DFT results

aqueous Si–Si hydrolysis of the silicon model cluster Si(SiH₃)F₂–SiH₃, no explicit water beyond the model, etchant concentration 1 mol·L⁻¹, direct mechanism, no adduct formed by ωB97M-V/SMD//B3LYP-D4 (remark: this method missed its lab check; the change with temperature is unreliable) → Gibbs energy of activation at 80 °C taken as the largest increase from the reactants or any preceding minimum 142.9 kJ mol⁻¹, log10 of the per-bond transition state theory rate in s⁻¹ at 80 °C in pure H2O -8.3, Gibbs energy of activation at 160 °C taken as the largest increase from the reactants or any preceding minimum 150.2 kJ mol⁻¹, log10 of the per-bond transition state theory rate in s⁻¹ at 160 °C in pure H2O -5.2